First-principles data

At the ωB97M-V/SMD//B3LYP-D4 with no outer waters level, the monocation [Pb(HO₂)(H₂O)₄]⁺ in water solution (roughly square pyramidal, singlet, ligand bound by 1 O, protonated at O; ligand, in any protonation state: peroxide) shows a Wiberg bond order from Pb to the ligand's O of 0.48, a lowest Wiberg bond order from Pb to water of 0.15 and a highest Wiberg bond order from Pb to water of 0.21.

According to r2SCAN+rVV10//rev-vdW-DF2, the H-elimination step cyclo[C(CHCH)CCCHCHCH]* → cyclo[C(CHC)CCCHCHCH]* + H* on an Mo(321) slab (remark: the same calculation in rev-vdW-DF2 missed its lab check) has an activation barrier from the adsorbed reactant of 0.49 eV.

At the r2SCAN+rVV10 level, hafnium-doped zinc blende Al₀.₆₇Sc₀.₃₃N, 12.5% of cation sites, with vacancy compensation on 4.17% of cation sites (zero pressure, one Al₂₄Sc₁₆Hf₆N₄₈ SQS) shows a mean Bader charge of Al of 2.48 e, a mean Bader charge of Sc of 1.87 e, a mean Bader charge of Hf of 2.27 e and a mean Bader charge of N of -2.15 e.

At the optB88-vdW//rev-vdW-DF2 level, the reaction AlCpCl2* → AlCl2* + (Cp)* on Al/Co-terminated CoAl(110) (remark: the same calculation in rev-vdW-DF2 missed its lab check) shows an activation barrier from the adsorbed reactant of 0.59 eV and an energy of the transition state relative to the gas-phase reactant of -2.41 eV.

At the RPBE//rev-vdW-DF2 level, the reaction SiH3SiHSiH3* → SiH3SiH* + SiH3* on Si-terminated CoSi2(111) (remark: not checked against measurements; a bond is so stretched that an adsorbate may be little more than its pieces) shows a reaction energy (each species adsorbed separately) of -0.31 eV.

According to HSE06 on r2SCAN geometries, an O atom (bonded to 2 In, 1 Ga and 1 Zn; 3.49 Å from the defect) at interstitial H (charge -1; as a hydroxyl; nearest metals Ga at 2.3 Å, Ga at 2.4 Å, Zn at 2.4 Å, In at 2.6 Å and Zn at 2.7 Å) in amorphous InGaZnO₄ (a-InGaZnO₄) (remark: such values missed their lab check; a learned potential made the glass; it may ionize in a larger cell; metals trap two of the electrons, and in HSE06 such forms are almost never as stable as charge +1; includes a lasting rearrangement of the glass) has a quadrupole coupling C_Q of ¹⁷O of -2.97 MHz.

At the rev-vdW-DF2 level, the reaction (EtCp)* → cyclo[C(CHCH3)CHCHCHCH]* + H* on Al/Ir-terminated IrAl(110) (remark: this method missed its lab check) shows an activation barrier from the adsorbed reactant of 0.23 eV.

At the PBEsol level, cluster of 2 Cu atoms on Ru(0001) (lowest-energy isomer identified, without surface reaction) (remark: the same calculation in r2SCAN+rVV10 missed its lab check) shows a binding energy per atom against isolated adatoms (positive if bound) of 0.10 eV, an energy to detach one atom as an isolated adatom of 0.20 eV, an energy per atom relative to the bulk metal of 0.35 eV and a binding energy per atom against free atoms (positive if bound) of 3.72 eV.

At the HSE06 level, the (Hᵢ–Hᵢ) defect complex in beta-Ga₂O₃ (most stable geometry for each charge state) (remark: the pair may not be bound; not checked against measurements) shows a lowest principal value of the elastic dipole (positive if it expands the crystal) (charge +2, Fermi level at the valence band top) of 5.6 eV, a middle principal value of the elastic dipole (positive if it expands the crystal) (charge +2, Fermi level at the valence band top) of 6.2 eV and a highest principal value of the elastic dipole (positive if it expands the crystal) (charge +2, Fermi level at the valence band top) of 9.2 eV.

According to scalar-relativistic CCSD(T), an isolated pair of neutral Al and Nb atoms (lowest electronic state found, head-on collision, by centre-of-mass energy) (remark: not checked against measurements; less sure, as one determinant describes the pair poorly) has a distance of closest approach (at 1 eV) of 1.917 Å, a distance of closest approach (at 3 eV) of 1.768 Å, a distance of closest approach (at 10 eV) of 1.542 Å, a distance of closest approach (at 300 eV) of 0.740 Å and a distance of closest approach (at 1000 eV) of 0.510 Å.

According to r2SCAN+rVV10, a free-standing (100) film of 4 cation layers cut from polar orthorhombic (Pca21) Hf0.5Zr0.5O2 (polar axis c, Hf and Zr in alternate planes, with 2 H2O taken up on each face per 26 Å² cell) (remark: this method missed its lab check) has a surface energy (mean of both faces, relative to the crystal and free H2O at 0 K) of 0.0 J/m² and an energy change from the bare film (per H2O taken up, negative if favorable) of -1.493 eV.

At the ωB97M-V/SMD//B3LYP-D4 with 12 explicit outer waters plus a DLPNO-CCSD(T) correction found without them level, the acid dissociation equilibrium C₄H₆O₆ ⇌ H⁺ + C₄H₅O₆⁻ in aqueous solution (ligand, in any protonation state: L-tartrate) (remark: the method's mean absolute error on like measurements is 1.0 log units) shows a pKa at 25 °C of 1.8.

According to harmonic transition-state theory on r2SCAN+rVV10//rev-vdW-DF2, the reaction Ir(MeCp)(chd)* + O* → Ir(chd)* + cyclo[C(CH3)(O)CHCHCHCH]* on Ir(111) (chd: 1,3-cyclohexadiene) (remark: the same calculation in rev-vdW-DF2 missed its lab check on barriers; the path may rise further; only an estimate, as no saddle converged) has a log10 of the forward rate constant in s⁻¹ (200 °C, per site at unit coverages) of 6.2, a log10 of the forward rate constant in s⁻¹ (300 °C, per site at unit coverages) of 7.3, a log10 of the forward rate constant in s⁻¹ (400 °C, per site at unit coverages) of 8.1 and a log10 of the backward rate constant in s⁻¹ (300 °C, per site at unit coverages) of -15.6.

At the r2SCAN+rVV10 level, wurtzite AlN with B on 8.33% of the cation sites, with the dopants confined to every second basal plane (stress-free, Al44B4N48 cell, single domain) (remark: not checked against measurements) shows a piezoelectric constant e33 of 1.46 C/m², a piezoelectric constant e31 of -0.55 C/m², a piezoelectric constant e15 of -0.19 C/m² and a piezoelectric constant e31,f of a clamped film of -0.96 C/m².

According to r2SCAN-D4//ωB97X-D3(BJ), gaseous ZrHF2 (name: difluorohydridozirconium) (remark: not checked against measurements) has a vertical ionization energy of 8.06 eV, an adiabatic ionization energy of 7.67 eV, a vertical electron affinity of 0.65 eV, an adiabatic electron affinity of 0.85 eV and an anion vertical detachment energy of 0.91 eV.

According to ωB97M-V/SMD//B3LYP-D4 with no outer waters, aqueous [Ga(C3H2O4)(OH)(H2O)3] (octahedral, singlet, ligand bound by 2 carboxyl O; ligand, in any protonation state: malonate) has a Wiberg bond order from Ga to the ligand's carboxyl O of 0.46, a Wiberg bond order from Ga to hydroxide of 0.66 and a Wiberg bond order from Ga to water of 0.32.

According to r2SCAN-D4//ωB97X-D3(BJ), gaseous PHBr (name: bromohydridophosphorus) (remark: not checked against measurements) has a vertical ionization energy of 9.17 eV, an adiabatic ionization energy of 9.09 eV, a vertical electron affinity of 1.27 eV, an adiabatic electron affinity of 1.42 eV and an anion vertical detachment energy of 1.49 eV.

At the r2SCAN level, O vacancy in the vicinity of the a-InGaZnO₄/a-SiO₂ interface (model no. 2) (5.7 Å deep in a-SiO₂, measured from interface 1) (remark: one site in one model; shallow levels aren't counted) shows a stable charge with the Fermi level at the VBM of amorphous InGaZnO4 of 2 e and a stable charge with the Fermi level at the CBM of amorphous InGaZnO4 of 0.00 e.

According to r2SCAN+rVV10, the reaction ZnEt2 → ZnEt* + Et* (ZnEt2 = diethylzinc) on a-Al₂O₃ with a surface OH coverage of 7.2 per nm² (in-plane cell area 1.11 nm²) (remark: not checked against measurements; one patch of a glass that a learned potential made; other bonds change too; the product is barely a minimum; the slab has a lower form) has a reaction energy (from the separated reactants to the adsorbed products) of 0.08 eV.

According to B2GP-PLYP-D3(BJ)//ωB97X-D3(BJ), the gas-phase dissociative ionization e⁻ + MoCl3(NEtMe) → MoCl3 + NEtMe⁺ (rearranged) + 2 e⁻ (remark: not checked against measurements) has a thermochemical threshold energy at 0 K of 8.30 eV.

According to rev-vdW-DF2, the band of the C-O stretch of CO bonded to Mo (the lower in wavenumber of 2 such; 2 modes per cell) at the reacting site after the step Mo(CO)6 → Mo(CO)5* + CO on hydroxyl-terminated monoclinic HfO₂(1̄11) with 2.3 terminal and 2.3 bridged OH per nm² (1.3 nm² per periodic cell) (remark: such values missed their lab check in r2SCAN+rVV10; the product may have lower forms) has a harmonic wavenumber (intensity-weighted mean) of 1986 cm-1.

At the HSE06 on r2SCAN geometries level, an In atom (neighbours O at 2.15, 2.19, 2.21, 2.22, 2.36 and 2.40 Å; nearest metal In at 3.22 Å; 3.24 Å from the defect) at interstitial H (charge 0; as H on metal; nearest metals Zn at 1.7 Å, Zn at 1.9 Å, Zn at 2.5 Å, Zn at 3.1 Å and Zn at 3.1 Å) in amorphous oxide of In and Zn in the atomic ratio 1:1 (remark: a learned potential made the glass; the structure isn't a minimum in HSE06; this form is never the stable one in HSE06) shows a net s spin on the atom (in its PAW sphere) of -0.001 electrons, a net p spin on the atom (in its PAW sphere) of -0.001 electrons and a net d spin on the atom (in its PAW sphere) of 0.000 electrons.

According to r2SCAN+rVV10, Pca2₁ ZrO₂ (at the equilibrium lattice parameters) has a density of 6.037 g/cm³ and an effective polar phonon frequency of 307 cm-1.

At the r2SCAN+rVV10 level, isolated Li atom on free-standing monolayer h-BN with a tetravacancy (one N and its 3 neighbours removed) whose 6 rim sites are occupied by O (as adsorbed) (remark: this method missed its lab check) shows a distance from the sheet's mid-plane of 0.01 Å.

At the r2SCAN+rVV10 level, the reaction Si-N + HCl → Si-Cl + H-N of one molecule with one Si-N bond in amorphous Si3N4 (at one 1.77 Å bond picked for a low transition state, with the attacked Si bonded to 4 N, and the leaving N to 3 Si at angles of 108° and 123° to the bond, in the product) (remark: a learned potential made the glass; the molecule splits at another bond first; the attacked bond doesn't fully break) shows a Bader charge of the attacked Si of 3.06 e, a Bader charge of the leaving N of -2.06 e, a Bader charge of the molecule's Cl of -0.74 e and a Bader charge of the transferred H of 0.50 e.

At the scalar-relativistic r2SCAN level, a neutral Mg atom interacting with a neutral Sb atom in vacuum (lowest-lying state found, measured from the free-atom dissociation limit) (remark: not checked against measurements) shows an interaction energy (0.2 Å apart) of 10861.9 eV, an interaction energy (0.25 Å apart) of 6692.3 eV, an interaction energy (0.3 Å apart) of 4445.5 eV, an interaction energy (0.35 Å apart) of 3102.2 eV, an interaction energy (0.45 Å apart) of 1585.7 eV and an interaction energy (0.5 Å apart) of 1168.8 eV.

According to rev-vdW-DF2//r2SCAN+rVV10, HfCl4 adsorbed on a full inhibitor layer of trimethoxy(propyl)silane (bound by Si(nPr)(OMe)3 → SiC5H13O2* + CH2O* + ½ H2; 2.0 per nm²) on bare W(110) (1.48 nm² cell) (remark: not checked against measurements) has a molecular adsorption energy (negative if bound) of -1.68 eV.

According to DD-PBE0, missing oxygen atom in amorphous In-Ga-Zn oxide with In, Ga and Zn in the atomic ratio 2:1:1 (171-atom supercell, sample 3) (remark: a learned potential made the glass; not checked against measurements) has a transition level below conduction band (+2/0, between each charge's most stable site) of 0.03 eV.

At the r2SCAN level, a Siᵢ center in alpha-quartz SiO₂ (M_tot = 0 μ_B at q = +2, M_tot = 1 μ_B at q = +1, metastable state at q = +2) (remark: one vibration describes it poorly; such values missed their lab check) shows a Huang Rhys factor (charge +2, from the geometry of charge +1) of 60, an effective phonon energy (charge +2, along the +2/+1 configuration coordinate) of 34 meV, a Huang Rhys factor (charge +1, from the geometry of charge +2) of 110 and an effective phonon energy (charge +1, along the +2/+1 configuration coordinate) of 20 meV.

At the r2SCAN level, Ir on Si's site paired with one Si vacancy in orthorhombic IrSi [Pnma] (remark: this method missed its lab check on diffusion in compounds; the perfect crystal would probably distort at 0 K; the crystal distorts easily, so it may depend on the cell) shows a migration barrier (along b) of 0.77 eV.

At the r2SCAN-D4//ωB97X-D3(BJ) level, the insertion channel of the gas-phase SiF₂ + WOCl₄ reaction leading to WO(SiClF₂)Cl₃ (remark: the same calculation in ωB97M-V missed its lab check on transition metals' reaction enthalpies) shows a reaction enthalpy at 298 K of -169.8 kJ/mol.

At the PBE0-D3(BJ) level, the gas-phase reaction Al(NH2)(NMe2)2 → Al(NH2)(NMe2) + NMe2 shows a Al-N distance to the leaving ligand in the reactant of 1.776 Å, a total Wiberg-Mayer bond order to the leaving ligand of 0.84, a relaxed force constant of the bond that breaks of 377 N/m, a Bader charge on the leaving ligand in the reactant of -0.81 e and an electronic dissociation energy to unrelaxed fragments of 377 kJ/mol.